First-principles data

r²SCAN+rVV10 and r²SCAN run on Ga2Te2Se (space group Cc) finished: frequency of the most intense IR-active phonon = 262 cm^-1, integrated molar absorption coefficient of the strongest IR band = 135 km/mol, ΣI_IR = 858 km/mol, maximum polar-mode LO frequency ωLO = 280 cm^-1
r2SCAN run on KLiN₂H₄S₂O₆ (space group P2₁) finished: frequency of the most intense IR-active phonon = 3308 cm^-1, integrated molar absorption coefficient of the strongest IR band = 462 km/mol, ΣI_IR = 7553 km/mol, maximum polar-mode LO frequency ωLO = 3496 cm^-1
r2SCAN run on Na₂S₅ (space group Pnma) finished: frequency of the most intense IR-active phonon = 174 cm^-1, integrated molar absorption coefficient of the strongest IR band = 88.0 km/mol, ΣI_IR = 700 km/mol, maximum polar-mode LO frequency ωLO = 497 cm^-1
r²SCAN+rVV10 and r²SCAN run on Cu₂MoS₄ (space group P4̄2m) finished: frequency of the most intense IR-active phonon = 458 cm^-1, integrated molar absorption coefficient of the strongest IR band = 489 km/mol, ΣI_IR = 596 km/mol, maximum polar-mode LO frequency ωLO = 471 cm^-1